First-principles data

Compound	Space group	Method	Mean surface energy γ of the equilibrium morphology (slabs relaxed by ML force field, not by DFT) [J/m^2]	Surface area share of the dominant form in the equilibrium morphology (slabs relaxed by ML potential, not DFT) [%]	Equilibrium crystal shape (ECS) flatness (slabs relaxed by ML potential, not DFT)	Elongation of the Wulff polyhedron based on surface slabs relaxed by a machine-learned force field instead of DFT	Sphericity of the equilibrium crystal shape from slabs relaxed with a machine-learning potential rather than DFT
Li₅Ru₄O₁₂	No. 10	a learned potential, on slabs that it relaxed and DFT didn't	0.76	38	1.84	1.13	0.86